Calculated properties

VB(010)/Te2SO7(010)
functional: r²SCAN+rVV10
remark: this method failed a lab check: work of separation
work of separation W_sep: 1.18 J/m^2

Fm-3m HfC(100) on P21 HfZrO4(001) [ferroelectric hafnia (100)]
functional: r²SCAN+rVV10
shortest nearest-neighbour distance across the interface: 2.07 angstrom
interface dipole potential: -0.974 eV

Au(111)–MgCO3(10−14) (calcite type) interface
functional: r²SCAN+rVV10
separation between the metal and substrate slabs: 2.67 angstrom

Pb(110)/La2Zr2O7(110)
functional: r²SCAN+rVV10
shortest nearest-neighbour distance across the interface: 2.36 angstrom
interface dipole potential: 1.12 eV

4H SiC(10-10)/InBr(010) junction
functional: r²SCAN+rVV10 with HSE06 band edges
barrier height for holes going from SiC to InBr: -0.734 eV
barrier height for electrons going from InBr to SiC: 1.10 eV

Zr(10-10)/HfSe3(001)
functional: r²SCAN+rVV10
remark: this method failed a lab check: work of separation
work of separation W_sep: 3.22 J/m^2

ZrSe3(101)/trigonal Si3N4(10-10), lattice match 2
functional: r²SCAN+rVV10
work of separation W_sep: 0.768 J/m^2
shortest nearest-neighbour distance across the interface: 2.13 angstrom
interface dipole potential: -0.193 eV

YH2(111) on top of CeO2(111)
functional: r²SCAN+rVV10 with HSE06 band edges
remark: this method failed a lab check: a barrier's change between two metals on one substrate
n-type Schottky barrier: 0.752 eV
p-type Schottky barrier: 2.73 eV

Au(111) on Y2Si2O7(110) (thortveitite structure)
functional: r²SCAN+rVV10 with HSE06 band edges
n-type Schottky barrier: 3.51 eV

Al0.375Ga0.625As0.5Sb0.5/In0.375Al0.625As0.6875Sb0.3125 (substrate: InP(001))
functional: HSE06 + SOC
barrier height for electrons going from Al0.375Ga0.625As0.5Sb0.5 to In0.375Al0.625As0.6875Sb0.3125: -0.0194 eV
barrier height for holes going from Al0.375Ga0.625As0.5Sb0.5 to In0.375Al0.625As0.6875Sb0.3125: 0.147 eV
calculated E_g(Al0.375Ga0.625As0.5Sb0.5): 1.20 eV
calculated E_g(In0.375Al0.625As0.6875Sb0.3125): 1.33 eV

ZnGa2O4(110)/PbF2(110)
functional: r²SCAN+rVV10
work of separation W_sep: 1.03 J/m^2
shortest nearest-neighbour distance across the interface: 1.92 angstrom
interface dipole potential: 1.26 eV

LuMg(111)/Ti5Si4(100)
functional: r²SCAN+rVV10
work of separation W_sep: 3.00 J/m^2
shortest nearest-neighbour distance across the interface: 2.61 angstrom
contact potential difference V_CPD: -0.870 eV